alpha-Al2O3, carbon–carbon defect pair (C_Al–C_Al), charge +2, atom: C with 3 O at 1.27 to 1.32 Å, part of the defect; DFT-r2SCAN; C Bader charge q (ground state) 2.30 e
clean RuAl(110), C atom (bonded to O and Mo, and to 2 Ru and Al of the surface; one of 2 alike) of intact adsorbed Mo(CO)6, θ = 1.00 nm⁻²; r2SCAN on r2SCAN+rVV10 geometries (remark: at best metastable, as a reacted form is lower); ground-state q_Bader(C) 0.25 e; final-state Bader charge of C, including the core-hole charge -0.38 e; core-hole-induced increase in the adsorbate's Bader electron count (overestimates CT) 1.04; initial-state C 1s CLS range over like atoms (max − min) 0.13 eV
adsorbate-free W (110) facet, C atom (in C5H15N2Si; bonded to 3 H and N; one of 4 alike) of reacted SiMe2(NMe2)2 (split into C5H15N2Si (on W) and CH3 (on W)), θ = 0.88 nm⁻²; r2SCAN on r2SCAN+rVV10 geometries (remark: other products may be lower; the hole is probably overscreened in this small cell; a charge-transfer final state, so the main line may lie higher); final-state Bader charge of C, including the core-hole charge -0.75 e; core-hole-induced increase in the adsorbate's Bader electron count (overestimates CT) 0.62
bare monoclinic ZrO2(-111), C atom (in C5H7O2; bonded to 3 H and C; one of 2 alike) of reacted acetylacetone (enol) (split into C5H7O2 (on Zr) and H (on O)), coverage 0.75 per nm²; r2SCAN on r2SCAN+rVV10 geometries (remark: other products may be lower); ground-state q_Bader(C) -0.04 e; final-state Bader charge of C, including the core-hole charge -1.14 e; core-hole-induced increase in the adsorbate's Bader electron count (overestimates CT) 0.13
bare TiN(100), C atom (bonded to 2 H and 2 C; one of 2 alike) of intact adsorbed trimethyl(pyrrolidino)silane, coverage 0.86 per nm²; r2SCAN on r2SCAN+rVV10 geometries (remark: the hole is probably overscreened in this small cell); final-state Bader charge of C, including the core-hole charge -1.11 e; core-hole-induced increase in the adsorbate's Bader electron count (overestimates CT) 0.61
Mo(110)-(2×1) with 0.5 ML of O in threefold hollow sites, C atom (in CO; bonded to O, and to 3 Mo of the surface) of reacted tricarbonyl(2,3-dimethylbutadiene)ruthenium (split into C8H10O2Ru (on Mo and O) and CO (on Mo)), θ = 0.89 nm⁻²; r2SCAN on r2SCAN+rVV10 geometries (remark: other products may be lower); ground-state q_Bader(C) 0.62 e; final-state Bader charge of C, including the core-hole charge -0.06 e; core-hole-induced increase in the adsorbate's Bader electron count (overestimates CT) 1.10
amorphous SiO2 with 4.1 Si-CH3 per nm², C atom (in C3H6O; bonded to O and 2 C, and to C of the surface) of reacted acetone (turned into C4H9O (with CH3 from the slab, on Si)), coverage 0.69 per nm²; r2SCAN on r2SCAN+rVV10 geometries (remark: one small patch, and a learned potential made the glass; other products may be lower); ground-state q_Bader(C) 0.54 e; final-state Bader charge of C, including the core-hole charge -0.54 e; core-hole-induced increase in the adsorbate's Bader electron count (overestimates CT) 0.62
diamond(100)-(2×1), with one H on each dimer atom, surface C atom (bonded to 4 C; 1.6 Å below the surface's top heavy atom; one of 8 alike); r2SCAN on r2SCAN+rVV10 geometries; ground-state q_Bader(C) 0.02 e; final-state Bader charge of C, including the core-hole charge -0.91 e
unpassivated silicon (100) in the p(2×2) tilted-dimer structure, C atom (in C9H17HfN2; bonded to 3 H and N; one of 4 alike) of the adsorbed product of the step HfCp(NMe2)3 → Hf(C5H5)(NMe2)2* + NMe2*, θ = 0.85 nm⁻²; r2SCAN on r2SCAN+rVV10 geometries (remark: the product may have lower forms); ground-state q_Bader(C) 0.30 e; final-state Bader charge of C, including the core-hole charge -0.80 e; core-hole-induced increase in the adsorbate's Bader electron count (overestimates CT) 0.19; initial-state C 1s CLS range over like atoms (max − min) 0.29 eV
gaseous 1,3-diisopropyltriazene (Htriaz), C atom (bonded to H, N and 2 C; C-N 1.46 Å, C-C 1.52 to 1.53 Å), isolated molecular species; r2SCAN on r2SCAN+rVV10 geometries; ground-state q_Bader(C) 0.44 e; final-state Bader charge of C, including the core-hole charge -0.73 e
adsorbate-free Rh (111) facet, C atom (bonded to H and 2 O) of intact adsorbed HCOOH, θ = 1.01 nm⁻²; r2SCAN on r2SCAN+rVV10 geometries (remark: at best metastable, as a reacted form is lower); ground-state q_Bader(C) 1.61 e; final-state Bader charge of C, including the core-hole charge 0.38 e; core-hole-induced increase in the adsorbate's Bader electron count (overestimates CT) 0.91
Ru(0001), with a quarter layer of O in hcp hollows (2×2), C atom (in C2H6N; bonded to 3 H and N; C-N 1.47 Å) of the adsorbed product of the step Hf(NMe2)4 → Hf(NMe2)3* + NMe2*, coverage 0.99 per nm²; r2SCAN on r2SCAN+rVV10 geometries (remark: the product may have lower forms); ground-state q_Bader(C) 0.36 e; final-state Bader charge of C, including the core-hole charge -0.79 e; core-hole-induced increase in the adsorbate's Bader electron count (overestimates CT) 0.58
bare NiSi (010) substrate (Pnma axes, b < a, c), C atom (in C5CrO5; bonded to O and Cr; one of 4 alike) of reacted Cr(CO)6 (split into C5CrO5 (on Ni and Si) and CO (on Ni)), θ = 0.89 nm⁻²; r2SCAN on r2SCAN+rVV10 geometries (remark: the thin slab distorts; the surface is metastable, as it has a lower form; other products may be lower); ground-state q_Bader(C) 0.85 e; final-state Bader charge of C, including the core-hole charge 0.21 e; core-hole-induced increase in the adsorbate's Bader electron count (overestimates CT) 0.88; initial-state C 1s CLS range over like atoms (max − min) 0.32 eV
adsorbate-free (111) surface of CoSi2 with Si/Co/Si as its top three atomic layers, C atom (bonded to 3 C and Pt) of intact adsorbed Pt(MeCp)Me3, θ = 0.91 nm⁻²; r2SCAN on r2SCAN+rVV10 geometries; ground-state q_Bader(C) -0.10 e; final-state Bader charge of C, including the core-hole charge -1.20 e; core-hole-induced increase in the adsorbate's Bader electron count (overestimates CT) 0.58
bare a-InGaZnO4, C atom (bonded to 3 H and C; 0.5 Å above the adsorbate-free surface's top heavy atom; one of 3 alike) of intact adsorbed Si(OEt)4, θ = 0.86 nm⁻²; r2SCAN on r2SCAN+rVV10 geometries (remark: one small patch, and a learned potential made the glass; at best metastable, as a reacted form is lower); ground-state q_Bader(C) 0.04 e; final-state Bader charge of C, including the core-hole charge -1.11 e; core-hole-induced increase in the adsorbate's Bader electron count (overestimates CT) 0.11; initial-state C 1s CLS range over like atoms (max − min) 0.22 eV
zinc-blende GaAs (F-43m), C on As's site next to a vacancy of As, charge +2, atom: C with 4 Ga at 1.98 to 2.09 Å, part of the defect; DFT-r2SCAN; C Bader charge q (ground state) -1.24 e
gaseous trichloro(propyl)silane (Si(nPr)Cl3), C atom (bonded to 2 H, C and Si), isolated molecular species; r2SCAN on r2SCAN+rVV10 geometries; ground-state q_Bader(C) -0.69 e; final-state Bader charge of C, including the core-hole charge -1.41 e
gaseous triethylborane (BEt3), C atom (bonded to 2 H, C and B; one of 3 alike), isolated molecular species; r2SCAN on r2SCAN+rVV10 geometries; ground-state q_Bader(C) -0.62 e; final-state Bader charge of C, including the core-hole charge -1.33 e
bare m-HfO2(-111) surface, C atom (bonded to 3 H and N; C-N 1.48 Å) of intact adsorbed SiMe3(NMe2), θ = 0.76 nm⁻²; r2SCAN on r2SCAN+rVV10 geometries; ground-state q_Bader(C) 0.32 e; final-state Bader charge of C, including the core-hole charge -0.79 e; core-hole-induced increase in the adsorbate's Bader electron count (overestimates CT) 0.11
bare C54-TiSi2(001), C atom (in C4F5; bonded to 2 C, and to Ti of the surface) of reacted octafluorocyclobutane (split into F (on Ti), C4F5 (on Ti) and 2 × F (on Si and Ti)), coverage 0.64 per nm²; r2SCAN on r2SCAN+rVV10 geometries (remark: the thin slab distorts; the surface is metastable, as it has a lower form; other products may be lower); ground-state q_Bader(C) -0.35 e; final-state Bader charge of C, including the core-hole charge -1.14 e; core-hole-induced increase in the adsorbate's Bader electron count (overestimates CT) 0.68
clean, dimerized Si0.5Ge0.5(100) with p(2x2) dimer buckling, C atom (bonded to 3 F and C; one of 2 alike) of intact adsorbed hexafluoroacetylacetone (enol), θ = 0.82 nm⁻²; r2SCAN on r2SCAN+rVV10 geometries (remark: one random arrangement of the alloy; less sure, as electrons probably drifted into a level that the hole pulls down); final-state Bader charge of C, including the core-hole charge 0.85 e; core-hole-induced increase in the adsorbate's Bader electron count (overestimates CT) 0.25
clean NiAl(110), C atom (bonded to 3 H and C) of intact adsorbed BuSH, θ = 1.08 nm⁻²; r2SCAN on r2SCAN+rVV10 geometries; ground-state q_Bader(C) 0.04 e
gaseous 2,4-dimethyl-1,3-pentadiene (Hdmpd), C atom (bonded to 2 H and C), isolated molecular species; r2SCAN on r2SCAN+rVV10 geometries; ground-state q_Bader(C) 0.02 e; final-state Bader charge of C, including the core-hole charge -1.22 e
4H-SiC, tantalum interstitial, polytype 4H, total charge Q = +3; DFT-r2SCAN; Bader effective charge of an individual C atom at a distance of 2.6 Å from the defect center -2.66 e; Bader effective charge of an individual Si atom at a distance of 2.7 Å from the defect center 2.72 e; average net Bader charge of 2 silicon atoms at a distance of 3.6 Å from the defect centre 2.73 e; Bader effective charge of an individual C atom at a distance of 3.6 Å from the defect center -2.73 e